DFT results

hexagonal lanthanum oxide in P-3m1 was studied in HSE06@PBE, where its computed band gap equals 5.72 eV. As measured, La2O3 (P-3m1) has a band gap of 5.4 eV. Al8NAs4Sb3 in P3m1 was studied in PBEsol, where its volume equals 23.5 Å³ per atom. Within r²SCAN, TaV2W3 in Cmmm is found to have a computed band gap of 0.00 eV. BeZnSe2 in P3m1 (+4.5% shear strain between [0001] and [11-20]) was studied in PBE, where its mean distance to the nearest neighbour equals 2.303 Å, its shortest distance from Se to its first shell of neighbours equals 2.240 Å and its longest distance from Se to its first shell of neighbours equals 2.468 Å.